- In5Al (space group Cmmm, orthorhombic): HSEsol (remark: doubtful) density of states within about 0.2 eV of the Fermi energy 0.324 states/eV per atom
- Pd3Cu13 (space group Amm2), neutral Cu-on-Pd antisite (next to 11 Cu and 1 Pd), 32-atom cell: DFT-HSE06 density of states within about 0.4 eV of the Fermi energy 0.205 states/eV per atom
- Sr3MoO6 (space group R-3, rhombohedral), lanthanum on the strontium site (LaSr), 1 of 12 replaced: mBEEF cell spin magnetic moment 1 μB, maximum spin magnetic moment on a single atom 0.793 μB
- MnFeAl2(100) (space group I-4m2, tetragonal), t_film = 3.6 Å: HISS (remark: doubtful: it includes the strain energy of another functional's geometry) E_surf 2.03 J/m2
- Pb8Te7Se (space group Fmm2, orthorhombic): GFN1-xTB (tight binding) volume 29.6 Å^3/atom
- NaCuAgPS4 (space group I-4, tetragonal): DD-RSH-CAM calculated VBM–CBM gap 3.43 eV
- HfTi3C2As2 (space group P3m1, trigonal): DFT-HSE06 density of states within about 0.4 eV of the Fermi energy 0.447 states/eV per atom
- PdCuSn2 (space group P-3m1, trigonal): DFT-r2SCAN volume 19.3 Å^3/atom
- TiPd2Zn3 (space group P4mm), (110) surface, 4.5 Å film: DFT-PBEsol E_surf 1.30 J/m2
- SnAsTe3 (space group R3m, rhombohedral), sheet, 1 monolayer: rVV10 cleavage energy Ecl 0.50 J/m2
- GaAl2PSb2 (space group Cm, monoclinic), selenium on the phosphorus site (SeP), 1 of 6 replaced: HLE16 calculated widest gap in the density of states around EF 1.097 eV, calculated E_LUMO − E_HOMO 0.000 eV
- La8Sb5Te (space group I-4), neutral Sb vacancy (site 1 of 2), 28-atom cell: DFT-r2SCAN density of states within about 0.4 eV of the Fermi energy 0.988 states/eV per atom
- NbRhNi2 (space group Pmmn, orthorhombic): DFT-PBEsol density of states within about 0.2 eV of the Fermi energy 0.474 states/eV per atom
- In5Al3Sb8 (space group Cm, monoclinic), neutral missing indium atom (VIn) (site 1 of 5), 48 atoms/cell: DFT-PBEsol (remark: doubtful: the moment doesn't fit the electron count, so bands are partly filled on this k-mesh) cell spin magnetic moment 0.693 μB, maximum spin magnetic moment on a single atom 0.064 μB
- LaRu (space group P63/mmc), (11-20) surface, 7.3 Å film: HISS (remark: doubtful: it includes the strain energy of another functional's geometry) E_surf 1.29 J/m2
- VWCo2Ge2 (space group Pmn2_1, orthorhombic): DFT-HSE06 density of states within about 0.4 eV of the Fermi energy 0.344 states/eV per atom, VCoGe–WCoGe mixing energy (Pnma endmembers as reference) -13.31 meV atom⁻¹
- AuBiTe(001) (space group P2_13, cubic), t_film = 6.9 Å: DFT-PBEsol valence band maximum below the vacuum level 4.59 eV
- LaIrAl6 (space group P4/mmm, tetragonal), yttrium on the lanthanum site (YLa), 1 of 4 replaced: optB88-vdW density of states within about 0.4 eV of the Fermi energy 0.325 states/eV per atom
- TiSi3C4 (space group Amm2, orthorhombic), niobium on the titanium site (NbTi), 1 of 6 replaced: DFT-HSE06 (remark: doubtful: a missing or small moment may come from starting with too little spin, or none) calculated widest gap in the density of states around EF 2.230 eV, calculated E_LUMO − E_HOMO 0.000 eV
- Sr3MnN3 (space group P6_3/m, hexagonal): MACE-MPA-0 (machine-learned potential) volume 19.3 Å^3/atom
- CsRbAg2HfSe4 (space group P2), neutral Cs vacancy, 36-atom cell, from the pure elements: mBEEF (remark: doubtful: it includes the strain energy of another functional's geometry) defect formation energy 3.14 eV
- Cd6STe5 (space group C222, orthorhombic), selenium on the tellurium site (SeTe) (site 1 of 3), 1 of 20 replaced: DFT-HSE06 (remark: doubtful: it includes the strain energy of another functional's geometry) substitution energy -0.28 eV
- BaCrS2 (space group P4/nmm), (100) surface, 6.8 Å film: DFT-r2SCAN (remark: doubtful: it includes the strain energy of another functional's geometry) E_surf 0.63 J/m2
- B3PAsSb (space group Cm), (010) surface, 3.4 Å film: MS1 calculated VBM–CBM gap 1.60 eV